optB88-vdW gives the Si$_3$CSn$_2$(010) surface (space group Cm) (t$_{film}$ = 3.8 Å) an electron affinity χ of 4.21 eV.